* a Ga dangling bond (backed by three N) with Mg in place of the Ga near the interface of HfO2 on GaN(0001), 0.7 Å into the GaN from interface 1, the Ga face, (0001), of GaN against HfO2: HISS (remark: one site in one model; a hybrid's energy for a metal is a doubtful reference; not checked against measurements) passivation reaction energy (negative if exothermic) exchanging atoms with hcp Mg and α-Ga (Fermi level at mid-gap of GaN) -0.65 eV